First-principles data

Calculations on CdTe (F-43m) (in compression along [111], other stresses relaxed) with r2SCAN yield a Young's modulus (at small strain) of 52 GPa. With r2SCAN, we obtain for hexagonal ZnO (P6₃mc) (wurtzite, uniaxial compression along [101̄0], all other stress components relaxed) a Young's modulus (at small strain) of 121 GPa.